tetragonal Bi2NdO4Cl (No. 123) by DFT-r2SCAN → hole effective mass mh* in the (001) plane 1.0 m0, effective hole mass along the crystallographic c axis 1.8 m0
monoclinic HgCaI4 (No. 10) by r²SCAN+rVV10 → mh* along b 0.61 m0, mh* (22° from a*) 2.1 m0, hole mass 20° off [10−1] 3.4 m0
tetragonal MoRb2Br2F4 (No. 139) by r²SCAN+U+rVV10 → hole effective mass mh* in the (001) plane 7.5 m0, effective hole mass along the crystallographic c axis 4.4 m0
tetragonal NpTl4O5 (No. 87) by DFT-r2SCAN → hole effective mass mh* in the (001) plane 1.0 m0, effective hole mass along the crystallographic c axis 0.93 m0
Ca2SnS4 (Pbam) by DFT-r2SCAN → mh* along b 0.93 m0, effective hole mass along the crystallographic c axis 1.6 m0, hole eff. mass (a direction) 2.7 m0
orthorhombic Ti3Pr2BaO10 (No. 63) by DFT-r2SCAN → hole eff. mass (a direction) 0.72 m0, effective hole mass along the crystallographic c axis 5.8 m0
orthorhombic Ra3Li4P4 (No. 71) by DFT-r2SCAN → hole eff. mass (a direction) 0.31 m0, mh* along b 0.45 m0, effective hole mass along the crystallographic c axis 31 m0
tetragonal BiAl2P (No. 122) by r²SCAN+rVV10 → hole effective mass mh* in the (001) plane 0.72 m0, effective hole mass along the crystallographic c axis 0.38 m0
triclinic RuTl3Br7 (No. 1) by r²SCAN+rVV10 → mh* along [110] 1.5 m0, hole mass 10° off [1−10] 2.9 m0
trigonal Bi2Ca2Sr (No. 164) by r²SCAN+rVV10 → hole effective mass mh* in the (001) plane 1.9 m0, effective hole mass along the crystallographic c axis 0.21 m0
monoclinic TlNa2KI4 (No. 10) by r²SCAN+rVV10 → hole effective mass at 16 degrees from the direction perpendicular to the ab plane 0.61 m0, mh* along b 2.5 m0, hole eff. mass (16° from a) 5.1 m0
tetragonal NiCsPS4 (No. 140) by r²SCAN+rVV10 → hole effective mass mh* in the (001) plane 39 m0, effective hole mass along the crystallographic c axis 1.9 m0
monoclinic GaCs3P2 (No. 14) by r²SCAN+rVV10 → mh* along b 2.8 m0, effective hole mass along the crystallographic c axis 5.4 m0, hole effective mass perpendicular to the bc plane 35 m0
tetragonal AlMnCoO4 (No. 91) by r²SCAN+U → hole effective mass mh* in the (001) plane 8.4 m0, effective hole mass along the crystallographic c axis 1.6 m0
LaMgON (Pca21) by DFT-r2SCAN → effective hole mass along the crystallographic c axis 0.38 m0, hole eff. mass (a direction) 3.2 m0, mh* along b 7.6 m0
Rb3RhO3 (Cmcm) by DFT-r2SCAN → effective hole mass along the crystallographic c axis 2.9 m0, hole eff. mass (a direction) 22 m0, mh* along b 34 m0